C6 Mo3 Nb1 Ta1 Zr1 (space group Pm); WC (remark: doubtful: it includes the strain energy of another functional's geometry); alloy formation enthalpy from the P2/m parent compounds ZrTa2Mo3C6 and ZrNb2Mo3C6: -0.657 meV per atom